DFT results

IrRh2Pt [I4/mmm, no. 139]
functional: MACE-MPA-0 (machine-learned potential)
shear modulus (Hill average): 149.9 GPa
Young's modulus (Hill average): 387.5 GPa
elastic constant C11: 460.9 GPa
elastic constant C12: 236.5 GPa
elastic constant C13: 236.8 GPa
elastic constant C33: 459.3 GPa

Cs3K3TeS2Se3 [R3, no. 146]
functional: HISS
shear modulus (Hill average): 7.27 GPa
Young's modulus (Hill average): 18.68 GPa
elastic constant C11: 26.37 GPa
elastic constant C12: 13.79 GPa
elastic constant C13: 7.77 GPa
elastic constant C33: 21.51 GPa

Ta4AuC2S [P-6m2, no. 187]
functional: MACE-MPA-0 (machine-learned potential)
remark: doubtful: it relaxed to a cell whose proportions differ from the given one's by over 8%
shear modulus (Hill average): 67.00 GPa
Young's modulus (Hill average): 179.7 GPa
elastic constant C11: 314.0 GPa
elastic constant C12: 106.2 GPa
elastic constant C13: 145.3 GPa
elastic constant C33: 277.8 GPa

Au6LiAg [Cmmm, no. 65]
functional: PET-OMat-S (machine-learned potential)
shear modulus (Hill average): 23.11 GPa
Young's modulus (Hill average): 64.76 GPa
highest zone-centre vibration of the computed cell: 261.6 cm⁻¹
energy of mixing from Au3Ag and Au3Li in the I4/mmm structure: 1.018 meV/atom
Poisson's ratio (Hill average): 0.401
longitudinal speed of sound in a polycrystal: 3.006 km/s

Au7Ge [Fm-3m, no. 225]
functional: MACE-MPA-0 (machine-learned potential)
shear modulus (Hill average): 8.41 GPa
Young's modulus (Hill average): 24.64 GPa
elastic constant C11: 125.3 GPa
elastic constant C12: 114.5 GPa
elastic constant C44: 11.36 GPa
Poisson's ratio (Hill average): 0.465

LaTiRh2Zn [I-4m2, no. 119]
functional: SevenNet-l3i5 (machine-learned potential)
shear modulus (Hill average): 19.40 GPa
Young's modulus (Hill average): 55.35 GPa
elastic constant C11: 146.8 GPa
elastic constant C12: 112.4 GPa
elastic constant C13: 114.5 GPa
elastic constant C33: 154.7 GPa

Zr2CoAl8 [P4/mmm]
functional: EAM (force field)
remark: doubtful: it relaxed to a cell whose proportions differ from the given one's by over 8%
shear modulus (Hill average): 10.99 GPa
Young's modulus (Hill average): 31.08 GPa
elastic constant C11: 71.80 GPa
elastic constant C12: 64.26 GPa
elastic constant C13: 53.40 GPa
elastic constant C33: 64.65 GPa

Ba2SrSc [Pmmm, no. 47]
functional: PET-MAD-S 1.6 (machine-learned potential)
shear modulus (Hill average): 6.81 GPa
Young's modulus (Hill average): 17.39 GPa
Poisson's ratio (Hill average): 0.278
longitudinal speed of sound in a polycrystal: 2.480 km/s
transverse speed of sound in a polycrystal: 1.377 km/s
elastic Debye temperature: 126.4 K

Ga3AlPBiAs2 [Pm, no. 6]
functional: PET-MAD-S 1.6 (machine-learned potential)
shear modulus (Hill average): 37.64 GPa
Young's modulus (Hill average): 93.80 GPa
highest zone-centre vibration of the computed cell: 392.1 cm⁻¹
energy of mixing from Ga3AlPAs3 and Ga3AlPBi3 in the Pmm2 structure: 32.84 meV/atom
Poisson's ratio (Hill average): 0.246
longitudinal speed of sound in a polycrystal: 4.560 km/s

Mg2CdHg4Te7 [R3m, no. 160]
functional: DFT (PBEsol)
shear modulus (Hill average): 13.03 GPa
Young's modulus (Hill average): 35.26 GPa
elastic constant C11: 62.34 GPa
elastic constant C12: 32.11 GPa
elastic constant C13: 26.88 GPa
elastic constant C33: 62.78 GPa

Mg2NiAl3 [P63/mmc]
functional: PET-OMat-S (machine-learned potential)
shear modulus (Hill average): 40.91 GPa
Young's modulus (Hill average): 104.7 GPa
elastic constant C11: 123.1 GPa
elastic constant C12: 57.62 GPa
elastic constant C13: 47.51 GPa
elastic constant C33: 163.6 GPa

Li4Mg2Cd2BiSb3 [Fmm2, no. 42]
functional: PET-MAD-S 1.6 (machine-learned potential)
shear modulus (Hill average): 26.29 GPa
Young's modulus (Hill average): 64.36 GPa
highest zone-centre vibration of the computed cell: 318.2 cm⁻¹
energy of mixing from Li2MgCdBi2 and Li2MgCdSb2 in the P-4m2 structure: -0.466 meV/atom
Poisson's ratio (Hill average): 0.224
longitudinal speed of sound in a polycrystal: 3.905 km/s

SrCa2LaRh [P4/mmm, no. 123]
functional: PET-OMat-S (machine-learned potential)
shear modulus (Hill average): 16.99 GPa
Young's modulus (Hill average): 42.41 GPa
elastic constant C11: 47.79 GPa
elastic constant C12: 12.01 GPa
elastic constant C13: 17.94 GPa
elastic constant C33: 66.02 GPa

HfZr2N [Immm, no. 71]
functional: PET-MAD-S 1.6 (machine-learned potential)
shear modulus (Hill average): 50.75 GPa
Young's modulus (Hill average): 131.9 GPa
Poisson's ratio (Hill average): 0.299
longitudinal speed of sound in a polycrystal: 4.546 km/s
transverse speed of sound in a polycrystal: 2.433 km/s
elastic Debye temperature: 307.8 K

NaCu3S2 [P-3m1, no. 164]
functional: PET-OMAD-S (machine-learned potential)
shear modulus (Hill average): 10.12 GPa
Young's modulus (Hill average): 26.54 GPa
elastic constant C11: 48.22 GPa
elastic constant C12: 27.35 GPa
elastic constant C13: 16.64 GPa
elastic constant C33: 20.98 GPa

CsZnP [P63/mmc]
functional: PET-OMat-S+D3(BJ) (machine-learned potential)
shear modulus (Hill average): 21.69 GPa
Young's modulus (Hill average): 54.46 GPa
elastic constant C11: 92.85 GPa
elastic constant C12: 30.65 GPa
elastic constant C13: 9.56 GPa
elastic constant C33: 61.89 GPa